formula, symmetry, functional, remark, magnetic moment [μB/atom]
Mn3 S2 Te2 Zn1, Pm, revPBE0, -, 0.0
H1 O2 Pb1 V1, P4/mmm, DFT-PBEsol, not the ground state, 0.3